First-principles data

compound & case & method & remark & Zn 1s BE shift (initial state only) vs. mean Zn BE of the defect-free film [eV] & ΔE$_{B}$(Zn 1s, initial state) with respect to the same site in the defect-free cell [eV] \\
\hline
amorphous InGaZnO$_{4}$ (a-InGaZnO$_{4}$) & Zn atom (neighbours O at 1.89 and 1.99 Å; H at 1.57 Å; nearest metal Zn at 2.94 Å; 1.57 Å from the defect) at an O vacancy holding one H (charge +1; as H on metal; the missing O was bonded to 1 Ga and 2 Zn; nearest metals Zn at 1.8 Å, Zn at 2.6 Å, Ga at 3.5 Å, Zn at 3.6 Å and Zn at 3.6 Å) & DFT (r2SCAN) & not checked against measurements; a learned potential made the glass; includes a lasting rearrangement of the glass; without the cell's charged background, about 0.2 eV higher per unit of positive charge; with the core hole its sign may differ & 1.41 & 1.30 \\